Calculated properties

## low-density amorphous structure of InGaZnO4 at 5.53 grams per cubic centimetre, Zn atom (bonded to 4 O; to 5 O without the defect; 2.60 Å from the defect) at interstitial H (charge +1; as a hydroxyl; nearest metals In at 2.5 Å, Zn at 2.6 Å, In at 2.6 Å, Zn at 2.7 Å and Ga at 2.9 Å)
HSE06 on r2SCAN geometries results
remark: such values missed their lab check; a learned potential made the glass; includes a lasting rearrangement of the glass
⁶⁷Zn NMR quadrupolar coupling parameter C_Q: 24.9 MHz